Formula & Case & Functional & Remark & Bond length averaged over the stretching bonds [Å] & Cartesian harmonic force constant k coupling the two atoms along their bond [eV/Å²] \\
\hline
hydroxylated α-cristobalite SiO2(101) (single silanols, 4.9 OH/nm²) & band of the Si-O stretch of OH bonded to Hf and Si (one mode per cell) at the reacting site after the step O-HfI3* + H2O → O-HfI2(OH)* + HI (earlier: HfI4 binds at O-H and loses I as HI), 1.6 nm² cell & r2SCAN+rVV10 & the product may have lower forms & 1.681 & 17.9 \\